First-principles data

We ran r2SCAN on the (101) surface of D022 HfGa3 (I4/mmm) and found that its surface energy is 1.32 J m-2.
We ran r2SCAN on ZrSm₂PbO₇ (Pmm2, No. 25) (remark: 4f levels left out) and found that its calculated energy gap is 2.13 eV.
When Al₆In₆Ba₃Si₆O₃₂F₂ (P1̄, No. 2) is calculated with r2SCAN, the bulk modulus B is 92 GPa.
When the (001) surface of AlV(P2O7)2 (P-1) is calculated with r2SCAN+rVV10 (remark: about 1.7 eV less on a face of like energy), the electron affinity (semilocal DFT) is 8.51 eV and the semilocal ionization energy is 10.24 eV.
We ran r2SCAN+rVV10 on AcAsS (P2₁/m, No. 11) and found that its modulus of rigidity is 44 GPa and its Young modulus is 111 GPa.
When MgZn3TeS3 (P3m1) is calculated with HSE06, the calculated energy gap is 1.50 eV.
When Sn₄NiMn₄ (P4/mcc, No. 124) is calculated with r2SCAN, the average volume per atom is 20.9 Å³/atom.
We ran RPBE on IrCr₃Cd₂S₈(100) surface (P4₃32, No. 212) and found that its H adsorption energy (RPBE) is -0.06 eV.
When Zn₄Mg₁₅O₁₉ (R3̄, No. 148) is calculated with G0W0 from r2SCAN, the calculated minimum direct gap minus fundamental gap from G0W0, excluding exciton binding is 0.19 eV.
We ran r2SCAN+rVV10 on SnGa₂ZnAs₂P₂ (C2, No. 5) and found that its average volume per atom is 22.4 Å³/atom.
When Au₃Cu₆Ge (P2₁/m, No. 11) is calculated with r2SCAN, the calculated energy gap is 0.00 eV.
When BiPb₂TlCs₄F₁₂(100) surface (P2₁/m, No. 11) is calculated with HSE06, as a correction to r2SCAN, the ionisation energy (IE) of the most stable crystal face calculated with HSE06 is 5.19 eV and the depth of the HSE06 conduction band minimum below the vacuum level is 1.85 eV.
We ran r2SCAN+rVV10 on VCuKRbTe₄ (P2/c, No. 13) and found that its enthalpy of formation is -0.71 eV per atom.
When Zn₃Ru(0001) surface (P6₃/mmc, No. 194) is calculated with RPBE, the S adsorption energy (RPBE) is -0.94 eV.
When Nd₁₈K₂Te₂₁ (C2/m, No. 12) is calculated with r2SCAN+rVV10, the average volume per atom is 33.8 Å³/atom.
We ran r2SCAN+rVV10 on NiTa₂TeSe₄ (Cmcm, No. 63) and found that its net spin moment is 0.00 μB per atom.
When Mg₅Pb₅Ag₈Li₂S₂₀(301) surface (I4̄, No. 82) is calculated with r2SCAN+rVV10 (remark: perhaps lowered by a distortion), the surface energy is 0.58 J m-2.
We ran r2SCAN on Rh₃Ni₂Ca(202̄1) surface (P6/mmm, No. 191) (without spin polarization) and found that its surface energy is 1.88 J m-2.
When AlRh₂Ni₂NaKSi₃ (P4mm, No. 99) is calculated with r2SCAN+rVV10, the enthalpy of formation is -0.47 eV per atom.
We ran HSE06 on Ti₂Sr₄GeO₁₀ (I4/mmm, No. 139) and found that its enthalpy of formation is -2.94 eV per atom.
We ran HSE06+D3 on Al₅Cd₄CsTe₁₂ (P1, No. 1) and found that its average volume per atom is 32.0 Å³/atom.
When Gd₁₆Si₇O₄₀As (P1, No. 1) is calculated with r2SCAN, the mass density is 6.81 g/cm^3.
We ran r2SCAN on AlZn₃CuPt₉Ni₂ (Pmmm, No. 47) and found that its mass density is 16.03 g/cm^3, its ΔE vs. competing phases is 33 meV per atom, its atomization energy per atom is 4.97 eV per atom and its D(E_F) is 0.55 per eV per atom.
We ran r2SCAN on VFeCo2 (P4/mmm) and found that its root mean square Fermi velocity is 3.61 10⁵ m/s, its ω_p,a is 5.05 eV, its plasma energy along the b direction is 5.05 eV and its c-axis plasma frequency is 4.21 eV.
We ran r2SCAN on Ti₇CaBa₃₁SiN₃₂(010) surface (P1, No. 1) (remark: may be polar) and found that its surface energy is 0.67 J m-2.
We ran r2SCAN on Si9O4N6 (P21) and found that its enthalpy of formation is -1.61 eV per atom.
When ZnZr₅ScSb (C2, No. 5) is calculated with r2SCAN+rVV10, the mass density is 6.44 g/cm^3, the ΔE vs. competing phases is 83 meV per atom, the atomization energy per atom is 5.16 eV per atom and the D(E_F) is 0.91 per eV per atom.
We ran r2SCAN+rVV10 on WGa₂N₄ (R3̄, No. 148) and found that its bulk modulus B is 171 GPa.
When Mn₃Si(110) surface (P4₂/n, No. 86) (slab: large) is calculated with learned potential, on a structure that it relaxed and DFT didn't, the oxygen adsorption energy predicted by a machine-learning interatomic potential on a structure optimised by the potential rather than by DFT is -0.78 eV.
When AlInCs₂F₆ (Fm3̄m, No. 225) is calculated with r2SCAN, the E_ST(h⁺) is 1.87 eV and the ε_STH − ε_VBM is 3.80 eV.
When Hf₁₁NiO₂₄ (P1̄, No. 2) is calculated with r2SCAN, the surface oxygen vacancy formation energy is 0.16 eV.
When SmIr3B (Cm) is calculated with PBEsol (remark: 4f moments left out), the net spin moment is 0.00 μB per atom.